DFT results

r²SCAN predicts that Mg₄Pt₂Ag (space group I4/mmm) (remark: the crystal is unstable) has a reaction energy for release of solid Mg of -0.40 eV per Mg atom.